Simulation summary

## V₃(PO₄)₂ [Cmce]
r2SCAN+U results
heat of formation: -2.44 eV per atom

## Cs₄(CN)Br₃ [R3m]
diffusion Monte Carlo on cohesion (with LDA's fixed nodes, against r2SCAN) results
change in cohesive energy on going from DFT to diffusion QMC: 0.08 eV per atom

## Cu₄AlP₂ [Cm]
r2SCAN+rVV10 results
volume per atom: 14.8 A^3/atom

## MoMn₃AlAs₄ [Cm]
r2SCAN+rVV10 results
remark: the magnetic order is undecided
net magnetic moment μ: 1.12 μ_B/atom

## Sr2Mn2OSe2F2 [I4/mmm], (105) surface
r²SCAN results
surface energy γ: 0.64 J m-2

## Mn₆MoReN₈ [F4̄3m]
r²SCAN results
net magnetic moment μ: 0.00 μ_B/atom

## Ca₃AsP [R3c]
r²SCAN results
volume per atom: 29.9 A^3/atom

## In₁₂P₁₀S₃ [R3]
r2SCAN+rVV10 results
theoretical density: 4.61 g/cm³
formation energy with respect to competing phases: 24 meV atom⁻¹
cohesive energy E_c: 3.47 eV per atom